[PBE+D3(BJ)] PtSTe (P3m1), two-dimensional structure, 1 layer: computed VBM–CBM gap = 0.88 eV